Simulation summary

crystal	symmetry	functional	cell volume per atom [Å³ per atom]
HfZrW2O8	C222	PBE	13.0
Mg2Zn2SnSiO8	Imm2	PBEsol	10.5